HSE06 gives W2RhCo (P4/mmm) a near-Fermi-level density of states (DOS, window half-width ≈ 0.4 eV) of 0.408 states/eV per atom.
PBEsol gives ordered MnAl0.5In0.25Ga0.25 (P4/mmm) (superlattice, 1/1 stacking) an enthalpy of formation of -0.08 eV/atom.